DFT results

| compound | space group | system | functional | density of states within about 0.4 eV of the Fermi level [states/eV per atom] |
|---|---|---|---|---|
| tetragonal Ni5InP | P4/mmm | V_{Ni}^{0} (12-fold site), 28-atom supercell | HSE | 0.197 |